* ScMg2Al in F-43m, cubic: DFT (r2SCAN) compression modulus 58 GPa